Simulation summary

formula & symmetry & method & cell volume per atom [Å^3/atom] \\
\hline
CoCuAl intermetallic & No. 216 & EAM (force field) & 15 \\
MgCr₄S₈ (magnesium chromium sulfide) & No. 160 & DFT (PBE) & 18 \\